DFT results

Calculations on V_O near the a-SiO2/a-InGaZnO4 interface (z = 0.3 Å into amorphous SiO2, with z = 0 at interface 1) with HISS (remark: one site in one model; shallow levels aren't counted; a nearby site is lower; a lower state of another sort isn't counted) yield an equilibrium trap charge state with EF at Ev of a-InGaZnO4 of 2 e and a stable charge state at the CBM of amorphous InGaZnO4 of 0.00 e.